DFT results

According to DFT-PBE, an ultrathin sheet of S₃SeSnTa (both in-plane lattice constants changed by +2%) has a density of states within about 0.2 eV of the Fermi level of 0.344 states/eV per atom.

According to DFT-PBEsol, ZrN in P63/mmc (+1% uniaxial strain along [0001], other dimensions held) has a density of states within about 0.2 eV of the Fermi level of 0.277 states/eV per atom.

According to DFT-r2SCAN, C₄Li₃Ru in Immm has a density of states within about 0.2 eV of the Fermi level of 0.291 states/eV per atom.

According to DFT (LDA), Nb₂O₃Se in P3m1 (+3% biaxial strain parallel to (0001)) has a density of states within about 0.2 eV of the Fermi level of 0.989 states/eV per atom.

At the PBE+rVV10L level, WC-type niobium mononitride shows a density of states within about 0.2 eV of the Fermi level of 0.113 states/eV per atom.

According to DFT (LDA), CaF2-type cobalt disilicide (under +4.5% shear between [001] and [110]) has a density of states within about 0.2 eV of the Fermi level of 0.340 states/eV per atom, a mean Fermi velocity of 7.370 10⁵ m/s, an energy relative to the unstrained cell of 7.749 meV/atom and a shear stress of 4.402 GPa.

According to DFT-PBE, NbW in P4/nmm has a density of states within about 0.2 eV of the Fermi level of 0.656 states/eV per atom.

At the DFT-PBEsol level, InSe in P63/mmc (on the lattice of InTe) shows a density of states within about 0.2 eV of the Fermi level of 0.430 states/eV per atom.